Calculated properties

compound  space group  case  functional  remark  result
α-Al2O3  R-3c  Si on Al's site, charge +1, no free-carrier scattering, averaged over directions  PBEsol (partly with r²SCAN force constants) + T-matrix and Boltzmann transport  the same calculation in r2SCAN missed its lab check on dopants that give free carriers; the defect's scattering is probably a little low  lattice heat conductivity for 1 × 10¹⁷ defects per cubic centimetre at 300 K 36.5 W m-1 K-1; lattice thermal conductivity κL (300 K, 1e18 defects/cm³) 36.4 W m-1 K-1; lattice thermal conductivity (LTC) with 1 × 10^19 defects/cm^3 at T = 300 K 36.3 W m-1 K-1; κ_latt(300 K) at a defect concentration of 1×10²⁰ cm⁻³ 35.2 W m-1 K-1; lattice thermal conductivity at 300 K for a defect concentration of 1 × 10²¹ cm⁻³ 29.4 W m-1 K-1
Cu4 cluster adsorbed on the bare TiN(111) surface with Ti termination  -  unreacted on the surface  RPBE  the same calculation in r2SCAN+rVV10 missed its lab check; the program warned about an electronic state; the slab's magnetism may be an artefact  energy of the heaped or upright form less the flat-lying form 1.09 eV
polar orthorhombic (Pca21) HfO2  -  clamped to the polar phase's (001) plane at -2% biaxial strain, in its own lowest orientation  DFT (LDA)  not checked against measurements  energy above the polar Pca2_1 film -24.3 meV per formula unit
gas-phase reaction Rh(EtCp)(chd) → Rh(EtCp) + chd  -  chd: 1,3-cyclohexadiene  r²SCAN-D4//PBE0-D3(BJ)  not checked against measurements  BDE at 298 K 353.5 kJ/mol
otherwise H-covered Si(110)  -  band of the Si-Cl stretch of Cl bonded to Si (one mode per cell) at the reacting site before the step SiH2Cl* → SiH* + HCl(g) (at two bonded surface atoms (Ge-SiH2Cl and Ge-H)), 1.3 nm² cell  DFT-PBEsol  -  ω_harm 520 cm-1
a bilayer of α-In2Se3 (fourfold side up) on α-In2Se3 (fourfold side down) midway between AbBcA BaCcB and AbBcA CbAaC stacking  -  sites lettered from the bottom, anions in capitals, in an applied vertical field D/ε0, positive upward, atoms held fixed  rev-vdW-DF2  not checked against measurements  energy relative to AbBcA BaCcB stacking at -2 V/nm 23.26 meV per unit cell; energy relative to AbBcA BaCcB stacking at -1 V/nm 23.60 meV per unit cell; energy relative to AbBcA BaCcB stacking at -0.4 V/nm 23.78 meV per unit cell; energy relative to AbBcA BaCcB stacking at 0 V/nm 23.88 meV per unit cell; energy relative to AbBcA BaCcB stacking at 0.4 V/nm 23.98 meV per unit cell; energy relative to AbBcA BaCcB stacking at 1 V/nm 24.11 meV per unit cell
wurtzite ZnO with Mg on 50% of the cation sites  -  (0001) film at -3% biaxial strain, one quasi-random Zn24Mg24O48 cell, uniform polarization reversal through the layered hexagonal structure  r²SCAN+rVV10  -  half of the polarisation reversal 2P_s along the c-axis 94.3 μC/cm²; mean anion travel with respect to the cation sublattice 1.376 Å; average dynamical charge per anion along the switching path -1.95 e
WI2 adsorbed on W(110)  -  -  optB88-vdW//rev-vdW-DF2  the same calculation in rev-vdW-DF2 missed its lab check; a bond is so stretched that an adsorbate may be little more than its pieces; some starts fell apart, so it may be short-lived  formation energy, ΔE_form, using solid W, HI gas and H2 gas as references -3.46 eV
gaseous Cu(O2CH)2  -  name: bis(formato)copper  ωB97X-D3(BJ)  -  Hirshfeld charge q(Cu) 0.73 e; Hirshfeld charge on each formato ligand -0.36 e; Hirshfeld atomic spin population of copper 0.68; Hirshfeld spin population on each formato ligand 0.16
germanium (100)-(2×1) surface, dimer dangling bonds each saturated by one H  -  reaction Ge-H* + Hf(NEtMe)4 → Ge-Hf(NEtMe)3* + HNEtMe (ligand exchange on a hydrogen-ended surface), lateral cell area of 1.28 nm²  transition-state theory on ωB97M-V//r²SCAN+rVV10  not checked against measurements; a lower path may exist  log10(k/s⁻¹) from the adsorbed state at 100 °C 4.9; log10(k/s⁻¹) from the adsorbed state at 200 °C 6.5; log10(k/s⁻¹) from the adsorbed state at 300 °C 7.5; log10(k/s⁻¹) from the adsorbed state at 400 °C 8.2
gas-phase reaction MoCp2H2 → MoCp2 + H2  -  -  ωB97M-V//PBE0-D3(BJ)  not checked against measurements  ΔrH(298 K) 105.0 kJ/mol; Gibbs free energy of reaction at 298 K and 1 bar 59 kJ/mol; Gibbs free energy of reaction at 500 K and 1 bar 28 kJ/mol; Gibbs free energy of reaction at 700 K and 1 bar -2 kJ/mol
gas-phase dissociative ionization e⁻ + Ti(C5Me5)(OMe)2 → Ti(OMe)2 + C5Me5⁺ + 2 e⁻  -  -  r²SCAN-D4//ωB97X-D3(BJ)  not checked against measurements  thermodynamic threshold (T = 0 K) 10.40 eV
aqueous cleavage of the Si-O bond of SiF-O at a corner of the cage Si4O6, whose other corners bear H (a cluster model of SiO2) by H3PO4  -  3 additional explicit water molecules, 1 M etchant, associative mechanism  PBE0-D3(BJ)/SMD//B3LYP-D4  this method missed its lab check; the change with temperature is unreliable  per-bond log10 TST rate (rate in s⁻¹) for 1 M etchant at T = 80 °C 5.6; per-bond log10 TST rate (rate in s⁻¹) for 1 M etchant at T = 160 °C 5.0
dipolar dissociation (DD) channel e⁻ + AsH3 → H⁻ + [AsH2]⁺ + e⁻ (gas phase)  -  -  CCSD(T)//ωB97X-D3(BJ)  not checked against measurements  thermodynamic threshold (T = 0 K) 11.74 eV
CaAuCd  Pnma  geometry optimized at the r²SCAN level, axis convention b < a < c  r²SCAN + spin-orbit coupling  -  ballistic conductance per unit area across the (001) plane 0.370 ×10¹⁵ S/m²; ballistic conductance per unit area across the (100) plane 0.350 ×10¹⁵ S/m²; ballistic conductance per unit area across the (010) plane 0.439 ×10¹⁵ S/m²; ballistic conductance per unit area across the (110) plane 0.452 ×10¹⁵ S/m²; ballistic conductance per unit area across the (101) plane 0.372 ×10¹⁵ S/m²; ballistic conductance per unit area across the (011) plane 0.451 ×10¹⁵ S/m²
reaction NH3* → NH2* + H* on Ru(0001) precovered with 1.3 chd per nm²  -  1.59 nm² cell, chd: 1,3-cyclohexadiene  RPBE//rev-vdW-DF2  not checked against measurements; the search may have missed a lower arrangement of the layer  reaction energy for separately adsorbed reactants and products -0.04 eV